Computed values

| Formula | Space group | System | Theory | Remark | Substitution energy [eV] |
|---|---|---|---|---|---|
| Y2CoZn | Fm-3m | Ni substituting for Co, 1 in 8 | HSE06 | - | -1.08 |
| trigonal Ta2W2S7Te | P3m1 | W-site Nb (next to 3 S and 3 Te), 1/8 substitution | PET-OMat-S (machine-learned potential) | doubtful: it includes the strain energy of another functional's geometry | -0.96 |
| tetragonal copper titanium telluride CuTi2Te4 | I41/amd | Cu-site In, 1/4 substitution | r²SCAN | - | -0.05 |
| Ag6GeSO8 | I41/amd | W substituting for Ag (5-fold site), 1 in 12 | r²SCAN | - | 0.61 |
| triclinic Hf2Zr3Se7Te3 | P1 | Se-site Sb (site 4 of 7), 1/14 substitution | r2SCAN+D3(BJ) | - | 2.50 |
| trigonal hafnium titanium aluminum carbide HfTi3Al2C2 | P3m1 | Ti-site Mg (site 3 of 3), 1/12 substitution | HSE06 | - | 2.64 |
| tetragonal calcium indium oxide Ca4In2O | I41/amd | Ca-site Pb (13-fold site), 1/16 substitution | LDA | doubtful: it includes the strain energy of another functional's geometry | 1.18 |
| rhombohedral KTe3O6F | R-3 | K-site Rb, 1/4 substitution | HSE06 | - | 0.04 |
| cinnabar-phase CdTe | - | Cd-site Rh, 1/12 substitution | r²SCAN | - | 1.80 |
| tetragonal Mg-Pt-Ga compound MgPt2Ga | P4/mmm | Pt-site Ag, 1/16 substitution | r²SCAN | - | 1.71 |
| monoclinic magnesium cadmium mercury sulfide Mg3Cd2HgS6 | Cm | Cd-site Ga (site 2 of 2), 1/6 substitution | r2SCAN+D4 | doubtful: it includes the strain energy of another functional's geometry | 1.11 |
| trigonal Zn4S2SeTe | P3m1 | Te-site I (site 1 of 2), 1/8 substitution | PET-MAD-S 1.6 (machine-learned potential) | - | 0.23 |
| cubic barium iron tungsten oxide Ba2FeWO6 | Fm-3m | Fe-site Au, 1/4 substitution | r2SCAN+rVV10 | doubtful: the run may have ended in a false, metastable or unconverged electronic or spin state | 4.79 |
| rhombohedral strontium bismuth oxide Sr3BiO6 | R-3 | Bi-site Sb (site 2 of 2), 1/4 substitution | r²SCAN | doubtful | -2.56 |
| orthorhombic indium gallium aluminum antimonide In4GaAlSb6 | Pmm2 | In-site Pb (site 2 of 4), 1/8 substitution | LDA | doubtful: it includes the strain energy of another functional's geometry | 0.27 |
| orthorhombic SrScPO | Pmc21 | O-site Cl, 1/8 substitution | LDA | doubtful: it includes the strain energy of another functional's geometry | 3.63 |
| monoclinic hafnium titanium carbide Hf2Ti3C4 | C2/m | C-site O (next to 1 Hf and 5 Ti), 1/12 substitution | r2SCAN+D3(BJ) | doubtful: it includes the strain energy of another functional's geometry | -3.91 |
| tetragonal Pt-Cu-Sn compound Pt9CuSn2 | P4/mmm | Pt-site Ir (site 4 of 4), 1/18 substitution | PET-OMat-S (machine-learned potential) | - | 0.64 |
| monoclinic Sr2GeO4 | P21/c | O-site S (site 1 of 4), 1/16 substitution | PBEsol | - | 2.69 |
| Ru5Rh2Al7 | P2/m | Co substituting for Rh, 1 in 4 | r²SCAN | - | 1.46 |
| Au2Sn2Sb | Cmc21 | Cd substituting for Sn (next to 3 Au and 1 Sb), 1 in 12 | PBEsol | - | 0.04 |
| tetragonal magnesium chromium oxide MgCr2O4 | I41/amd | Cr-site Ni, 1/8 substitution | optB88-vdW | doubtful: it includes the strain energy of another functional's geometry | 3.20 |
| alpha-Al2O3 | R-3c | Cu substituting for Al, 1 in 16 | HSE06 | - | 7.47 |
| Y4SiSb2 | I-42d | Lu substituting for Y, 1 in 16 | r²SCAN | - | 0.32 |